crystal  space group  system  method  result
Au-In-Bi compound Au4In7Bi  Amm2  -  DFT (PBE)  mean density of states in a window of roughly ±0.4 eV centred on E_F 0.350 states/eV per atom
La-Pd compound LaPd2  P6/mmm  +2% isotropic strain within the (0001) plane  DFT (PBEsol)  mean density of states in a window of roughly ±0.2 eV centred on E_F 0.580 states/eV per atom; mean carrier speed at the Fermi energy 4.234 10⁵ m/s; average in-plane stress (tensile positive) 3.853 GPa